Formula  Method  Remark  Energy of reaction with all species adsorbed separately [eV]
the reaction Ti(NH2)Cl3* → TiCl3* + NH2* on N/Ti-terminated TiN(100)  RPBE//rev-vdW-DF2  this method puts whole depositions too far uphill  1.40